BN in F-43m, neutral N interstitial, 54-atom cell; PBEsol; calculated widest band gap in the vicinity of the Fermi level 1.575 eV; calculated energy of the lowest unoccupied state relative to the highest occupied state 0.000 eV; vs experiment: undoped BN (zincblende, F-43m): band gap = 6.17 eV
MnCu4ZnAl2 in P4/mmm, neutral Mn vacancy, 32-atom cell; PBEsol+DMFT; maximum long-time d-shell magnetic moment in the paramagnetic phase 3.115 Bohr magnetons; largest instantaneous d-shell magnetic moment 3.339 Bohr magnetons
triclinic RbSnTe2S in P-1; PET-MAD-S 1.6 (machine-learned potential); Hill-averaged shear modulus G_H 5.49 GPa; Hill Young's modulus E_H 14.34 GPa; polycrystalline Poisson's ratio ν (Hill average) 0.307; speed of sound (longitudinal, polycrystalline) 2.123 km s⁻¹; polycrystalline transverse sound velocity 1.120 km s⁻¹; Debye temperature Θ_D from the average sound velocity 111.5 K
monoclinic thallium iron sulfide Tl2Fe3S4 in C2/m, neutral point defect Fe_Tl, 36-atom simulation cell; r2SCAN+rVV10; electronic density of states near the Fermi level (within about 0.4 eV) 0.444 states/eV per atom; spin polarization around the Fermi energy -23.55 %; net spin magnetisation per cell 48.9 Bohr magnetons; maximum site-projected spin moment 3.406 Bohr magnetons